DFT results

formula & symmetry & method & ΔH$_{f}$ [eV/atom] \\
\hline
HfZrGe2 & P4/mmm & LDA & -0.76 \\